First-principles data

With optB88-vdW//rev-vdW-DF2, we obtain for the reaction Ta(N(CH3)2)4(NH2)* → Ta(N(CH3)2)4(NH)* + H* on N-terminated ε-TaN(10-11) (remark: this method puts whole depositions too far uphill) a surface reaction energy ΔE, each adsorbate in its own cell of -1.52 eV.
With r²SCAN on HSE06 geometries, we obtain for a P–P defect pair (P(Si)–P(Si)) in quartz (SiO2) (P3_221) (charge +1, spin 1/2, about C1 symmetry, nucleus: Si with 4 O at 1.60 to 1.64 Å, 3.01 Å from the atom with the most spin) (remark: this charge is never the stable one; the isotropic part lacks core polarization) a ²⁹Si isotropic hyperfine coupling constant of 2.86 MHz and an A_dip(²⁹Si) (A∥ = A_iso + 2A_dip) of -0.80 MHz.
With scalar-relativistic r²SCAN, we obtain for a pair of neutral Cl and Ni atoms in vacuum (lowest electronic state found, unrestricted calculation) a 2M_S at R = 0.2 Å of 1, a 2M_S at R = 0.25 Å of 1, a 2M_S at R = 0.3 Å of 3, a 2M_S at R = 0.35 Å of 1, a 2M_S at R = 0.4 Å of 1 and a 2M_S at R = 0.45 Å of 1.
With PBEsol, we obtain for S substituting for Al at the Σ3 (111)[1-10] symmetric tilt grain boundary in NiAl with the CsCl structure (areal solute density 1/0.57 nm⁻²) (remark: not checked against measurements) a lowest segregation energy, referenced to a substitutional site in bulk NiAl (negative values favour segregation) of -0.80 eV.